Compound	Space group	System	Method	Surface energy [J/m2]
MgPd4Pt35	I4/m	(101) surface	r2SCAN	2.0
BeBrF	Pbcm	(110) surface	r²SCAN+rVV10	0.1